Calculated properties

formula; symmetry; case; theory; remark; result
V3W2Al; P4/mmm; -; hybrid DFT (HSE06); -; mean density of states in a window of roughly ±0.2 eV centred on EF 0.479 states/eV per atom
(110) tetragonal InZnZr2 surface; P4/mmm; 6.4 Å thick film; DFT (r2SCAN); doubtful; mean density of states in a window of roughly ±0.2 eV centred on EF 0.964 states/eV per atom
tetragonal Ag4Au; I4/mmm; -; DFT-PBEsol; -; "mean density of states in a window of roughly ±0.2 eV centred on EF 0.244 states/eV per atom; Voigt–Reuss–Hill shear modulus 34.14 GPa; Young's modulus E in the Hill approximation 94.17 GPa; C11 192.7 GPa; C12 83.15 GPa; C13 115.3 GPa"
AuZn2Ga; P4/mmm; -; vdW-DF2; doubtful: it relaxed to a cell whose proportions differ from the given one's by over 8%; "mean density of states in a window of roughly ±0.2 eV centred on EF 0.345 states/eV per atom; Fermi velocity averaged over the Fermi surface 9.164 10⁵ m/s"
(11-20) hexagonal SnNi2Sb surface; P-6m2; 9.8 Å thick film; DFT (r2SCAN); -; mean density of states in a window of roughly ±0.2 eV centred on EF 0.589 states/eV per atom
tetragonal Cu2CaP2; P4/nmm; -; BEEF-vdW; -; mean density of states in a window of roughly ±0.2 eV centred on EF 0.321 states/eV per atom
(101) tetragonal Al3Ni2Pd surface; P4/mmm; 13.8 Å thick film; DFT (r2SCAN); -; mean density of states in a window of roughly ±0.2 eV centred on EF 0.442 states/eV per atom
Cr4N; Fdd2; -; DFT-PBEsol; -; mean density of states in a window of roughly ±0.2 eV centred on EF 1.071 states/eV per atom
Y5NiAu4; P4/mmm; -; HISS; -; mean density of states in a window of roughly ±0.2 eV centred on EF 0.484 states/eV per atom
(100) orthorhombic Pd2Ge3 surface; Pnma; 8.4 Å thick film; rev-vdW-DF2; doubtful; mean density of states in a window of roughly ±0.2 eV centred on EF 0.648 states/eV per atom
(11-20) rhombohedral Co3RhRu3 surface; R3m; 6.5 Å thick film; vdW-DF2; -; "mean density of states in a window of roughly ±0.2 eV centred on EF 1.351 states/eV per atom; spin polarisation near the Fermi level -8.50 %; maximum site-projected spin moment 1.728 Bohr magnetons"
(11-20) trigonal Ni3CaSr surface; P3m1; 4.0 Å thick film; WC; -; mean density of states in a window of roughly ±0.2 eV centred on EF 1.208 states/eV per atom
AgMgSr; -; (100)-oriented film, film thickness ~9 Å, plane indexed on the ordered lattice; hybrid DFT (HSE06); -; mean density of states in a window of roughly ±0.2 eV centred on EF 0.463 states/eV per atom
(010) orthorhombic Nb2HfP surface; Cmcm; 14.7 Å thick film; TM; -; mean density of states in a window of roughly ±0.2 eV centred on EF 0.685 states/eV per atom
(001) orthorhombic NbTaHf2Ge2 surface; Immm; 22.0 Å thick film; r²SCAN+SOC; -; mean density of states in a window of roughly ±0.2 eV centred on EF 0.513 states/eV per atom
(110) tetragonal Ga2PdRu surface; P4/mmm; 6.5 Å thick film; mBEEF; -; mean density of states in a window of roughly ±0.2 eV centred on EF 0.448 states/eV per atom